Ag1 Ni3 Pd1 in C2/c
functional: HSE06
magnetic moment per atom: 0.60 μ_B/atom

L12 FePd₃, (110)-plane biaxial strain: +3%
functional: WC
magnetic moment per atom: 1.07 μ_B/atom
experiment: unstrained FePd3 (Cu3Au type (L1_2), Pm-3m): saturation moment per atom = 0.975 μB

Cu2 Ni1 O4 Pb1 in P2/m, with the lattice vectors of Cu₂NiSnO₄
functional: PBEsol+U
magnetic moment per atom: 0.25 μ_B/atom

Co2 Cu1 Ti3 in P4/mmm, (001)-plane biaxial strain: +3%
functional: PBEsol
magnetic moment per atom: 0.00 μ_B/atom

Cr5 S4 in I4/m, with the lattice vectors of V₅S₄
functional: r²SCAN+rVV10
remark: doubtful
magnetic moment per atom: 1.11 μ_B/atom

Cr2 Mn1 O6 Sn1 in R3
functional: PBEsol
magnetic moment per atom: 0.10 μ_B/atom

GeV2S4Se2 in P-3m1
functional: vdW-DF2
magnetic moment per atom: 0.22 μ_B/atom

B2 CoHf in Pm3̄m
functional: optPBE-vdW
remark: not the ground state
magnetic moment per atom: 0.23 μ_B/atom

Ga1 Mn3 N1 in Pm3̄m
functional: HSE06
magnetic moment per atom: 2.50 μ_B/atom

Ca1 Mn2 P2 in P3̄m1, +1.5% [0001] uniaxial strain
functional: HSE06
magnetic moment per atom: 2.00 μ_B/atom

Co3 N1 in P6̄m2
functional: LDA
magnetic moment per atom: 0.87 μ_B/atom

Fe1 Nb10 Re1 in I4/mmm
functional: WC
magnetic moment per atom: 0.04 μ_B/atom